Computed values

r2SCAN run on TlBa2TaO6 [I4/m, No. 87] finished: net spin moment = 0.00 μB/atom
r²SCAN+U run on K2Fe2MoO5 [C2, No. 5] finished: cell volume per atom = 12.5 Å³/atom